Calculations on ZrTiSi$_2$ (Pmc2$_1$) with GGA-PBEsol yield a formation energy per atom of -0.90 eV per atom. With DFT-LDA, we obtain for Zr$_3$Cu$_3$PdSi$_2$ (P$\bar{6}$2m) a calculated E$_{gap}$ of 0.00 eV. With HSE, we obtain for BiAs$_3$Sb$_4$Se$_6$Te$_6$ (Pm) (remark: doubtful: the step to a band edge, which was taken from another method's bands, may not hold here) a calculated E$_{gap}$ of 0.25 eV. With GGA-PBEsol, we obtain for MnCoAl$_2$ (110) (P4/mmm) (4.0 Å thick film) an average nearest-neighbor distance of 2.451 Å, a film thickness measured between the outermost atomic centers of 2.184 Å and a minimum nearest-neighbour distance of 2.409 Å. With GGA-PBE, we obtain for Ga$_2$Al$_3$As$_5$ (11$\bar{2}$0) (R3m) (6.1 Å thick film) a calculated E$_{gap}$ of 0.33 eV. With DFT-LDA, we obtain for a slab model of the (001) surface of elemental iron (t ≈ 8 Å, outermost Fe atoms replaced with Co) a calculated E$_{gap}$ of 0.00 eV. Calculations on a 2D sheet of 4H-tin(IV) sulfide (1 monolayer) with HSE06@PBE yield an EA of 4.93 eV. In experiments on SnS2 (P-3m1), the electron affinity is 4.16 eV (single crystal, 300 K, slight surface contamination, possible band bending, XPS and IPES). Calculations on a slab model of the (10$\bar{1}$0) surface of zinc telluride (t ≈ 11 Å, outermost Te atoms replaced with S) with GGA-PBEsol yield a VBM depth below vacuum of 5.43 eV. Calculations on Hf$_4$Zr$_2$AlGa (Pmm2) with PET-OMat-S (machine-learned potential) yield a ΔH$_{mix}$ relative to Hf$_2$ZrAl (Pmm2) and Hf$_2$ZrGa (Pmm2) of 3.656 meV/atom. With DFT-LDA, we obtain for Ni$_2$InSb (100) (Pmn2$_1$) (3.8 Å thick film) an electron work function of 4.42 eV. Calculations on a Ti$_\text{Hf}^{×}$ center in HfTiSi$_4$ (F222) (36-atom cell, μ$_i$ = μ$_i$(pure element)) with GGA-PBE (remark: doubtful: it includes the strain energy of another functional's geometry) yield an E$_{form}$ of -0.18 eV. Calculations on Sc$_3$In$_2$N$_5$ (100) (C2/m) (18.6 Å thick film) with rev-vdW-DF2 yield a VBM depth below vacuum of 4.08 eV.